bare TiN(100), C atom (in C9H17N2Zr; bonded to H, 2 C and Zr; one of 5 alike) of the adsorbed product of the step ZrCp(NMe2)3 → Zr(C5H5)(NMe2)2* + NMe2*, coverage 0.86 per nm² by r2SCAN on r2SCAN+rVV10 geometries (remark: the program warned about the relaxation's electronic state; the product may have lower forms) → initial-state Bader charge of C (no core hole) -0.21 e, Bader charge of C with the core hole (hole charge included) -1.32 e, adsorbate Bader electron gain in the core-hole state (overstates charge transfer) 0.88, range of initial-state C 1s core-level shifts among like atoms (max − min) 0.08 eV